Task: estimate the r²SCAN on HSE06 geometries result for a substitutional Fe impurity at the Ga site neighboring a substitutional In impurity at the Ga site (FeGa–InGa) in monoclinic gallium(III) oxide (charge 0, spin 5/2, on the Ga site with 6 O at a mean 2.00 Å and the Ga site with 6 O at a mean 2.00 Å, about C1 symmetry, nucleus: O with 1 Ga at 1.82 Å, 1 Fe at 1.94 Å and 1 In at 2.10 Å, 1.94 Å from the atom with the most spin) (remark: in a test radical the isotropic part was over 25% off the all-electron value).
Answer: ¹⁷O hyperfine coupling (Axx + Ayy + Azz)/3 -16.5 MHz and electron–nuclear dipolar coupling constant T for ¹⁷O (A∥ = A_iso + 2T) -2.29 MHz

Task: estimate the HISS result for a substitutional Mn impurity at the Ga site neighboring a H interstitial (Mn_Ga–H_i) in α-gallium(III) nitride (net spin 3 μB at charge +2 and 4 μB at charge +1) (remark: the pair isn't bound at some charges).
Answer: mass-weighted lattice relaxation ΔQ between the +2 and +1 charge states 1.82 amu^½ Å and largest atom displacement on changing charge state, +2/+1 0.14 Å